1. Zr$_3$PdNiCuAl$_3$ in P$\bar{6}$, ε$_{biax}$ = +1.5% in the (11$\bar{2}$0) plane, all other strains zero: HSE06 calculated E$_g$ 0.00 eV
2. intermetallic Co$_3$Pt$_4$Cu$_5$ in P3m1, uniaxial strain ε = +0.75% along [11$\bar{2}$0]: PBEsol total magnetic moment per atom 0.47 μ_B/atom
3. LaSiBi$_2$ in P4/mmm: r²SCAN+rVV10 (remark: doubtful) DOS within ~0.2 eV of E$_F$ 0.621 states/eV per atom, average electron speed at the Fermi level 6.941 10⁵ m/s
4. Li4NCl in R-3m, +3% biaxial strain in the (10-10) plane, other dimensions held: PET-OMat-S+D3(BJ) (machine-learned potential) strain energy 6.848 meV/atom, mean in-plane stress σ$_∥$ (positive = tensile) 2.922 GPa